Computed values

formula	space group	theory	result
monoclinic TaIrSe4	Cm	r2SCAN + spin-orbit coupling	valence-band spin splitting Δv 150 meV; valence-band spin-splitting constant 1.6 eV Å; conduction-band spin splitting 7 meV; CB spin-splitting coefficient α 0.37 eV Å
orthorhombic Y2Ni5Ga4	Fmmm	r2SCAN	net magnetization 0.015 T; P(EF) 5 %